Calculated properties

| Compound | Symmetry | Case | Method | Remark | Result |
|---|---|---|---|---|---|
| AgAl2SiSr(100) surface | Imm2, no. 44 | film thickness 8.4 Å | DFT-PBEsol | - | surface formation energy 1.1 J/m^2 |
| Sr2AlNbO6 | Fm-3m | Mo substituting for Al, 1 in 4 | TM | - | cell spin magnetic moment 3 μ_B; max. atomic spin moment ms 1.916 μ_B |
| IrLaMgSi2 | I-4m2, no. 119 | - | MACE-MPA-0 (machine-learned potential) | - | minimum optical phonon frequency ω_min at the Γ point (imaginary modes negative) 91.72 cm^-1 |
| ordered GaP0.8Sb0.2 | Cm, no. 8 | cadmium-on-gallium substitution (Cd_Ga) (site 3 of 5), substituted fraction x = 1/15 | DFT-r2SCAN | - | lattice parameter a 13.22 Å; unit cell dimension b 3.885 Å; length of lattice vector c 9.789 Å; average nearest-neighbor distance at the 4-coordinate dopant site 2.615 Å; volume change per atom 0.906 % |
| V2O5 | Fdd2 | neutral H interstitial, 28-atom cell | WC | - | cell spin magnetic moment 1 μ_B; max. atomic spin moment ms 0.639 μ_B |
| HfPtS6Zr | P3m1, no. 156 | arsenic-on-sulfur substitution (As_S) (site 5 of 6), substituted fraction x = 1/24 | TASK | - | cell spin magnetic moment 0.981 μ_B; max. atomic spin moment ms 0.191 μ_B |
| ordered GeSe0.5Te0.5(11-20) surface | R3m, no. 160 | film thickness 6.1 Å | DFT-HSE06 | - | calculated lowest direct bandgap 1.272 eV |
| Al3CoRu2 | P4/nmm, no. 129 | neutral carbon interstitial (C_i), 24-atom cell, μi = μi(pure element) | DFT-r2SCAN | doubtful | formation energy 1.6 eV |
| SrAl2S4 | Cccm | Zn substituting for Al, 1 in 12 | r2SCAN+D3(BJ) | doubtful | cell spin magnetic moment 0.500 μ_B; max. atomic spin moment ms 0.100 μ_B |
| Z phase (CrNNb) | - | hafnium-on-niobium substitution (Hf_Nb), substituted fraction x = 1/8 | DFT-HSE06 | - | energy of substitution -0.9 eV |
| Ba4BrFN2 | R-3m, no. 166 | carbon-on-nitrogen substitution (C_N), substituted fraction x = 1/8 | DFT (LDA) | doubtful: it includes the strain energy of another functional's geometry | energy of substitution 4.4 eV |
| AlCoIrMn(110) surface | F-43m, no. 216 | film thickness 8.3 Å | DFT-r2SCAN | - | surface formation energy 2.3 J/m^2 |
| B4Ni | R-3m, no. 166 | - | DFT-HSE06 | doubtful: it includes the strain energy of another functional's geometry | E_f 0.0 eV atom⁻¹ |
| PbRh6Sn | Cmmm, no. 65 | - | PET-MAD-S 1.6 (machine-learned potential) | - | transverse sound velocity vt of the polycrystalline aggregate 2.392 km/s; Debye temperature ΘD from the average sound velocity 321.3 K |
| Cs2BaCd2Se4 | C2/m | (010) surface, 6.7 Å film | DFT-r2SCAN | - | IP 3.4 eV |
| Sn3GeS2Se6 | P3m1 | neutral Se vacancy (site 6 of 6), 36-atom cell, from the pure elements | rev-vdW-DF2 | - | formation energy 0.3 eV |
| AgAu3In5 | I-4m2, no. 119 | - | DFT-PBEsol | - | cell volume per atom 23 Å³/atom |
| ordered Cs0.5Rb0.5ZnP(11-20) surface | P-3m1, no. 164 | film thickness 6.1 Å | DFT (LDA) | doubtful: it includes the strain energy of another functional's geometry | surface formation energy 0.5 J/m^2 |
| FeSbSe(100) surface | P21/c, no. 14 | film thickness 11.3 Å | rev-vdW-DF2 | - | work function Φ 4.8 eV |
| KTaO3 (KTO) | R-3, no. 148 | (11-20) surface, film thickness 10.9 Å | HISS | - | IP 8.1 eV |
| BrMgSbSe2 | - | (110) film, thickness ≈ 11 Å, indices referred to the ordered cell | WC | - | calculated bandgap 1.6 eV |
| CoPtZn2 | P4/mmm, no. 123 | neutral platinum vacancy (V_Pt), 32-atom cell, μi = μi(pure element) | DFT-r2SCAN | - | formation energy 1.9 eV |
| La3Ni2RhSn3(10-10) surface | P-62m, no. 189 | film thickness 6.4 Å | DFT-r2SCAN | - | surface formation energy 1.2 J/m^2 |
| Pd4Si4Sr(101) surface | I4/m, no. 87 | film thickness 8.0 Å | DFT-HSE06 | - | calculated bandgap 0.0 eV |
| CrFeSi2Y | I-4m2, no. 119 | - | DFT-PBEsol | - | D(E) averaged from about 0.2 eV below to about 0.2 eV above EF 0.737 states/eV per atom; spin polarisation of the electronic states near the Fermi level -6.97 %; max. atomic spin moment ms 1.545 μ_B; shear modulus (VRH average) 68.91 GPa; polycrystalline Young's modulus (Hill) 177.9 GPa; second-order elastic constant C11 197.2 GPa |
| Co3La3Sb | P63/m, no. 176 | germanium-on-antimony substitution (Ge_Sb), substituted fraction x = 1/4 | DFT-r2SCAN | doubtful: the cells may differ in a second way, such as a distortion that only some of them made, so their differences needn't come from the stated change | lattice parameter a 9.589 Å; length of lattice vector c 4.321 Å |
| CaCu2O4 | Pmna, no. 53 | zinc-on-copper substitution (Zn_Cu), substituted fraction x = 1/8 | DFT-r2SCAN | - | calculated maximum bandgap in the neighbourhood of the Fermi energy 0.558 eV; calculated HOMO-LUMO gap 0.558 eV |
| LaY14Zr | P4/mmm, no. 123 | neutral lanthanum on the yttrium site (La_Y) (site 4 of 5), 32-atom cell, μi = μi(pure element) | DFT-PBEsol | - | formation energy 0.0 eV |
| CdCs2HSb | P21/m, no. 11 | - | PET-OMat-S (machine-learned potential) | - | cell volume per atom 40 Å³/atom |
| Ba2Ga5InSr3 | P-6m2, no. 187 | yttrium-on-strontium substitution (Y_Sr) (14-fold site), substituted fraction x = 1/12 | DFT-r2SCAN | - | lattice parameter a 5.867 Å; length of lattice vector c 10.73 Å; average nearest-neighbor distance at the 14-coordinate dopant site 3.417 Å; volume change per atom -1.377 % |
| Ba2CdAsBi | Cmc21 | Si substituting for As, 1 in 6 | DFT-HSE06 | - | calculated maximum bandgap in the neighbourhood of the Fermi energy 0.418 eV; calculated HOMO-LUMO gap 0.000 eV |
| CaCs2Se2 | C2/c, no. 15 | phosphorus-on-selenium substitution (P_Se), substituted fraction x = 1/12 | DFT-r2SCAN | - | calculated HOMO-LUMO gap 0.943 eV |